DFT results

PW91 gives the (001) orthorhombic platinum monosilicide surface (12.0 Å thick layer) a mean density of states in a window of roughly ±0.2 eV centred on EF of 0.315 states/eV per atom. GGA-PBE gives the (10-10) hexagonal zinc monosulfide surface (13.1 Å thick layer) a calculated minimum direct band gap of 2.333 eV. Experiment gives bulk ZnS (2H, P63mc) a band gap of 3.91 eV (2 K, gap at Gamma).